Calculated properties

crystal; case; functional; r_min(Mo–Al) measured from the solute [angstrom]; r_min(Mo–Sc) measured from the solute [angstrom]; Bader charge on the Mo solute atom [e]; V_Voronoi of the Mo solute [Å³]
Mo atom occupying one Sc site at a Σ11 (113)/[11̄0] symmetric tilt grain boundary in Cu3Au-type Al₃Sc; optimal segregation site, A = 1.11 nm² per solute atom; r²SCAN; 2.65; 2.95; -1.88; 16.7